DFT results

Compound	Symmetry	Method	Remark	Result
Pt5Pd5Sr2	Pmmm	r2SCAN meta-GGA	-	permittivity at 633 nm (ε1) -9.8; permittivity at 633 nm (ε2) 21
Hf4CP2N	P-3m1	r2SCAN meta-GGA	metallic, and in good metals electrons carry most of the heat	bulk over shear modulus 1.43; longitudinal sound speed 5.82 km/s; transverse sound speed 3.50 km/s; mean sound speed 3.87 km/s; Debye temperature 468 K; minimum lattice thermal conductivity 1.2 W/(m K)
IrAcLiO5	C2/c	r2SCAN meta-GGA	-	electron mass (at 6° from c) 0.99 m_e; electron mass (at 6° from the normal to the bc plane) 4.2 m_e; electron mass (along b) 13 m_e
SnAu3Mg5	P63/mcm	r2SCAN meta-GGA	-	plasma frequency 5.04 eV; rms Fermi velocity 8.03 ×10⁵ m/s; resistivity times mean free path 17.1 ×10⁻¹⁶ Ω m²; lowest plasma frequency 4.85 eV; highest plasma frequency 5.39 eV; resistivity times mean free path along best axis 15.3 ×10⁻¹⁶ Ω m²
Na4U3RuN8	R-3m	r2SCAN shifted to the HSE06 gap	-	theoretical onset above band gap 0.13 eV; onset of direct absorption at 10 per μm 1.66 eV; direct absorption at 589 nm 13 per μm; efficiency of an ideal solar cell 0.5 μm thick by direct absorption 30.3 %
Au8Sc	I4/mmm	r2SCAN meta-GGA	-	states at Fermi level with spin-orbit coupling 0.41 per eV per atom
Cu2ThGe2	I4/mmm	r2SCAN meta-GGA	-	mean Bader charge (Th) 1.77 e; mean Bader charge (Cu) -0.20 e; mean Bader charge (Ge) -0.68 e
Pu3UNa4Se8	R-3m	r2SCAN+rVV10	-	nearest neighbours (U–Se) 2.92 Å; nearest neighbours (Pu–Se) 2.93 Å; nearest neighbours (Na–Se) 3.02 Å
C28H24CoN4O10	P-1	r2SCAN+rVV10	-	distance to the next valence band of its spin 0.04 eV
Zr2PuNa2Se6	C2/m	r2SCAN+rVV10	-	theoretical band gap 0.00 eV
YSiSe3	P21/c	r2SCAN meta-GGA	-	electron density of states mass 4.1 m_e; effective density of conduction states at 300 K 2.1e+20 per cm³; distance to the next conduction band 0.00 eV; hole mass 0.93 m_e; hole density of states mass 1.2 m_e; effective density of valence states at 300 K 3.2e+19 per cm³
MgSr2As2	Cmc21	r2SCAN+rVV10	-	mean Bader basin volume (Sr) 20.9 Å³; mean Bader basin volume (Mg) 7.3 Å³; mean Bader basin volume (As) 46.6 Å³
CuRuLa4	C2/c	r2SCAN meta-GGA	-	interband ε2 (0.5 eV) 71; interband ε2 (0.75 eV) 47; interband ε2 (1 eV) 37; interband ε2 (1.25 eV) 25; interband ε2 (1.5 eV) 20; interband ε2 (2 eV) 18
Mo4W4V3	C2/m	r2SCAN meta-GGA	-	elastic constant (C11) 414 GPa; elastic constant (C12) 188 GPa; elastic constant (C13) 207 GPa; elastic constant (C22) 419 GPa; elastic constant (C23) 203 GPa; elastic constant (C33) 407 GPa
Sn2InMg6	Immm	r2SCAN meta-GGA	-	states at the Fermi level per eV per atom of its element (In 5s) 0.10; states at the Fermi level per eV per atom of its element (In 5p) 0.40; states at the Fermi level per eV per atom of its element (Sn 5s) 0.063; states at the Fermi level per eV per atom of its element (Sn 5p) 0.39
SrPd3CuB	P6/mmm	r2SCAN meta-GGA	-	reflectance (450 nm) 55 %; reflectance (550 nm) 59 %; reflectance (633 nm) 59 %; reflectance (650 nm) 59 %